Calculated properties

TiPtCu (P-6m2)
functional: GGA-PBEsol
formation energy: -0.51 eV per atom

ZrSi2-type hafnium digermanide, under uniaxial strain of -1% in the [001] direction
functional: GGA-PBEsol
lowest optical phonon at the zone centre (negative if imaginary): 79.45 cm⁻¹

Cd3Hg2Se5 (R3m), +1% (10-10) biaxial strain
functional: vdW-DF3-opt2
calculated band gap: 0.00 eV

CsKIn2Pb2 (P4mm), sheared by +3.38% between the [100] and [001] axes
functional: MACE-MPA-0 (machine-learned potential)
lowest optical phonon at the zone centre (negative if imaginary): 36.69 cm⁻¹

BaPtGa (P-6m2)
functional: rSCAN
density of states within about 0.2 eV of the Fermi level: 0.742 states/eV per atom
mean Fermi velocity: 4.473 10⁵ m/s

TiZr2S3Se3 (P3m1)
functional: rVV10
remark: doubtful: the gap is so narrow that the bands may be inverted
mean electron effective mass: 0.84 electron masses

Y2Ni2GeSi (P-6m2)
functional: PET-OMat-S (machine-learned potential)
elastic constant C44: 51.43 GPa
Poisson's ratio (Hill average): 0.350
longitudinal speed of sound in a polycrystal: 4.502 km/s
transverse speed of sound in a polycrystal: 2.163 km/s
elastic Debye temperature: 275.4 K

InGa2Al3Se3S3 (P31m)
functional: HSE06+D3
density: 3.788 g/cm³
mean distance to the nearest neighbour: 2.400 Å
lattice constant a: 6.425 Å
lattice constant c: 8.197 Å
mean distance from Ga to its 4 nearest neighbours: 2.453 Å
mean distance from In to its 4 nearest neighbours: 2.603 Å

CaIn2Ge2 (P-3m1)
functional: r²SCAN
resistivity times mean free path, ρλ (along c): 168.5 10⁻¹⁶ Ω m²

AgMn2GaTe4 (I-42m), with the lattice vectors of AgZn2GaTe4
functional: r²SCAN
net magnetic moment: 1.25 μB per atom

NaLiIn2O4 (I-4)
functional: SCAN+rVV10
formation energy: -1.82 eV per atom

Ti2PdNi3Al2 (P-4m2)
functional: GGA-PBEsol
density of states within about 0.2 eV of the Fermi level: 0.831 states/eV per atom

Li2InBiTe4 (P2/m)
functional: AM05
volume: 27.7 Å³ per atom

Sc2MnAgC (P4/mmm), under uniaxial strain of +1.5% in the [001] direction
functional: HSE
net magnetic moment: 0.00 μB per atom

V3Ni2 (I4/mmm), [001] axis strained by +2%, remaining dimensions unchanged
functional: GGA-PBEsol
calculated band gap: 0.00 eV

MgAl2SnO6 (R3), +1.5% biaxial strain in the (0001) plane
functional: r²SCAN
lowest optical phonon at the zone centre (negative if imaginary): 219.5 cm⁻¹
mean electronic relative permittivity: 3.442
long-wavelength refractive index (mean over directions): 1.855
birefringence (extraordinary less ordinary index): -0.049

RbNaTl2BrCl3 (Pm)
functional: GGA-PBEsol
elastic Debye temperature: 123.9 K

InPS3 (Cmc2_1)
functional: r2SCAN+D3(BJ)
mean electron effective mass: 0.35 electron masses

Pt5Ag (Cmmm), with the lattice vectors of Pt5Cu
functional: BLYP
density of states within about 0.2 eV of the Fermi level: 1.212 states/eV per atom

K2TeS2 (Cmc2_1)
functional: HISS
calculated smallest direct gap: 2.352 eV
hole mass (harmonic mean over directions): 1.087 m_e
shear modulus (Hill average): 9.09 GPa
Young's modulus (Hill average): 23.55 GPa
Poisson's ratio (Hill average): 0.295
longitudinal speed of sound in a polycrystal: 3.231 km/s

Zr4Pt2CN (P-3m1)
functional: PET-OMat-S (machine-learned potential)
remark: without LO-TO splitting
highest zone-center phonon frequency: 498 cm⁻¹

Cd4Mg2Se3STe2 (C2)
functional: r²SCAN
remark: without LO-TO splitting
highest zone-center phonon frequency: 309 cm⁻¹

molybdenum mononitride (P-62m)
functional: SOGGA
density of states within about 0.2 eV of the Fermi level: 0.800 states/eV per atom

ZrSi4C5 (P3m1)
functional: SevenNet-0 (machine-learned potential)
lowest optical phonon at the zone centre (negative if imaginary): 69.72 cm⁻¹